{"formula": "monoclinic ordered Sc0.8Al0.2N(100) surface", "sg": "C2/m, #12", "case": "film thickness 4.5 Å", "xc": "LDA", "remark": "doubtful: it includes the strain energy of another functional's geometry", "γ_surf [J m⁻²]": 3.7}
{"formula": "orthorhombic ordered W0.5Mo0.5(010) surface", "sg": "Pmm2, #25", "case": "film thickness 20.0 Å", "xc": "EAM (force field)", "γ_surf [J m⁻²]": 2.4}
{"formula": "rhombohedral potassium lutetium sulfide (KLuS2)", "sg": "R-3m, #166", "case": "(11-20) surface, film thickness 4.0 Å", "xc": "PET-OMAD-S (machine-learned potential)", "γ_surf [J m⁻²]": 0.4}
{"formula": "tetragonal Ga3As2P(100) surface", "sg": "I-4m2, #119", "case": "film thickness 6.0 Å", "xc": "LDA", "remark": "doubtful: it includes the strain energy of another functional's geometry", "γ_surf [J m⁻²]": 0.9}
{"formula": "zinc telluride (ZnTe)", "case": "(110) surface, film thickness 8.7 Å", "experimental value": "surface energy = 0.56 J/m² ((110) face, fracture energy, fracture experiments)", "xc": "PET-MAD-S 1.6 (machine-learned potential)", "γ_surf [J m⁻²]": 0.4}
{"formula": "Mg4S3Te", "sg": "P3m1", "case": "(11-20) surface, 6.2 Å film", "xc": "PET-OMat-S (machine-learned potential)", "γ_surf [J m⁻²]": 0.4}
{"formula": "rock-salt ScS(110) surface", "sg": "Fm-3m, #225", "case": "film thickness 3.6 Å", "xc": "LDA", "remark": "doubtful: it includes the strain energy of another functional's geometry", "γ_surf [J m⁻²]": 1.3}
{"formula": "tetragonal silver copper indium sulfide (AgCuIn2S4)", "sg": "I-4, #82", "case": "(100) surface, film thickness 8.4 Å", "xc": "MACE-MPA-0 (machine-learned potential)", "γ_surf [J m⁻²]": 0.7}
{"formula": "monoclinic Ti-Mo-Al compound TiMoAl6(010) surface", "sg": "C2/m, #12", "case": "film thickness 9.5 Å", "xc": "PET-OMat-S (machine-learned potential)", "γ_surf [J m⁻²]": 1.7}
{"formula": "monoclinic Rh-Co-Ni-Al compound Rh2CoNi2Al5(100) surface", "sg": "C2/m, #12", "case": "film thickness 17.6 Å", "xc": "PW91", "remark": "doubtful: it includes the strain energy of another functional's geometry", "γ_surf [J m⁻²]": 1.9}
{"formula": "tetragonal LuNi2B2C(100) surface", "sg": "I4/mmm, #139", "case": "film thickness 5.1 Å", "xc": "r²SCAN", "remark": "doubtful: it includes the strain energy of another functional's geometry", "γ_surf [J m⁻²]": 2.5}
{"formula": "pilsenite (Bi4Te3)", "case": "(11-20) surface, film thickness 8.9 Å", "xc": "PBE+D3", "remark": "doubtful: it includes the strain energy of another functional's geometry", "γ_surf [J m⁻²]": 0.6}
{"formula": "PtPb", "sg": "P63/mmc", "case": "(11-20) surface, 8.6 Å film", "xc": "PBE", "remark": "doubtful: it includes the strain energy of another functional's geometry", "γ_surf [J m⁻²]": 0.7}
{"formula": "α-quartz SiO2(0001) surface", "sg": "P3121, #152", "case": "film thickness 12.7 Å", "experimental value": "SiO2 (quartz, P3121): mean surface energy = 0.78 J/m² (powder)", "xc": "PBE", "remark": "doubtful: it includes the strain energy of another functional's geometry", "γ_surf [J m⁻²]": 2.3}
{"formula": "trigonal indium scandium nitride (InSc2N3)", "sg": "P3m1, #156", "case": "(11-20) surface, film thickness 6.9 Å", "xc": "optB88-vdW", "remark": "doubtful: it includes the strain energy of another functional's geometry", "γ_surf [J m⁻²]": 1.7}
{"formula": "Ba3In2O6", "sg": "I4/mmm", "case": "(101) surface, 12.4 Å film", "xc": "PBEsol", "γ_surf [J m⁻²]": 0.7}
{"formula": "hexagonal calcium mercury antimonide (CaHgSb)", "sg": "P-62m, #189", "case": "(10-10) surface, film thickness 6.9 Å", "xc": "PBE+D3", "remark": "doubtful: it includes the strain energy of another functional's geometry", "γ_surf [J m⁻²]": 0.5}
{"formula": "zinc-blende HgTe(110) surface", "case": "film thickness 9.4 Å", "xc": "SevenNet-0 (machine-learned potential)", "γ_surf [J m⁻²]": 0.1}
{"formula": "hcp Li(0001) surface", "sg": "P63/mmc, #194", "case": "film thickness 5.0 Å", "xc": "LDA", "remark": "doubtful: it includes the strain energy of another functional's geometry", "γ_surf [J m⁻²]": 0.6}
{"formula": "orthorhombic hafnium zirconium nitride (HfZr2N3)", "sg": "Immm, #71", "case": "(010) surface, film thickness 9.1 Å", "xc": "r²SCAN", "γ_surf [J m⁻²]": 1.7}
{"formula": "Ni", "sg": "Fm-3m", "case": "(111) surface, 16.2 Å film", "experimental value": "Ni (Fm-3m): mean surface energy = 2.28 J/m² (crystal-vapor)", "xc": "MACE-MPA-0 (machine-learned potential)", "γ_surf [J m⁻²]": 2.6}
{"formula": "rhombohedral scandium oxide (Sc2O3)", "sg": "R-3, #148", "case": "(11-20) surface, film thickness 8.1 Å", "xc": "MACE-MPA-0 (machine-learned potential)", "γ_surf [J m⁻²]": 1.3}
{"formula": "B1 CeTe(001) surface", "case": "film thickness 12.5 Å", "xc": "SevenNet-0 (machine-learned potential)", "γ_surf [J m⁻²]": 0.3}
{"formula": "tetragonal Pt-Al compound PtAl4(110) surface", "sg": "I4/m, #87", "case": "film thickness 4.4 Å", "xc": "PET-OMAD-S (machine-learned potential)", "γ_surf [J m⁻²]": 1.3}
{"formula": "β-Si3N4(0001) surface", "sg": "P63/m, #176", "case": "film thickness 7.3 Å", "experimental value": "Si3N4 (phase not stated): mean surface energy = 1.8 J/m² (clean powder)", "xc": "SevenNet-0 (machine-learned potential)", "γ_surf [J m⁻²]": 2.7}
{"formula": "rock-salt SnAs", "sg": "Fm-3m", "case": "(001) surface, 14.3 Å film", "xc": "SevenNet-0 (machine-learned potential)", "γ_surf [J m⁻²]": 0.2}
{"formula": "monoclinic ordered Hf0.5Zr0.5O2(001) surface", "sg": "P21/c, #14", "case": "film thickness 10.7 Å", "xc": "PBEsol", "γ_surf [J m⁻²]": 1.5}
{"formula": "Zn2As3I", "sg": "C2/c", "case": "(001) surface, 15.4 Å film", "xc": "PBE", "γ_surf [J m⁻²]": 0.7}
{"formula": "trigonal Pt-Al compound Pt2Al3(10-10) surface", "sg": "P-3m1, #164", "case": "film thickness 7.3 Å", "xc": "LDA", "remark": "doubtful: it includes the strain energy of another functional's geometry", "γ_surf [J m⁻²]": 2.3}
{"formula": "cubic Pt-Hg compound Pt3Hg(111) surface", "sg": "Pm-3m, #221", "case": "film thickness 6.9 Å", "xc": "r²SCAN", "γ_surf [J m⁻²]": 1.2}
{"formula": "trigonal CuInSSe(11-20) surface", "sg": "P3m1, #156", "case": "film thickness 4.0 Å", "xc": "WC", "remark": "doubtful: it includes the strain energy of another functional's geometry", "γ_surf [J m⁻²]": 0.3}
{"formula": "beta-GaAlO3(100) surface", "sg": "C2/m, #12", "case": "film thickness 11.8 Å", "xc": "PBE", "γ_surf [J m⁻²]": 0.6}